α-quartz SiO₂ (P3₂21), (V_Si + P_Si) complex, charge 0, spin 1/2, about C1 symmetry, nucleus: Si with 4 O at 1.60 to 1.61 Å, 4.16 Å from the atom with the most spin | DFT-HSE06 (remark: the isotropic part lacks core polarization) | isotropic hyperfine constant a(²⁹Si) -0.66 MHz | axial component b of the ²⁹Si hyperfine tensor (A∥ = a + 2b) -0.25 MHz
amorphous InGaZnO4 of low density (4.75 g/cm³), O atom (of a hydroxyl; neighbours Ga at 1.81 Å (which has 4 O), Zn at 1.96 Å (4 O); H at 1.034 Å; 1.03 Å from the defect) at interstitial H (charge +1; as a hydroxyl; nearest metals Ga at 2.2 Å, Zn at 2.3 Å, Zn at 2.4 Å, In at 3.1 Å and Ga at 3.1 Å) | r2SCAN with half a core hole (remark: such values missed their lab check; a learned potential made the glass; includes a lasting rearrangement of the glass) | defect-induced shift of the same atom's O K-edge onset 1.51 eV | O K-edge XANES centroid shift (same atom, with defect minus without) 1.34 eV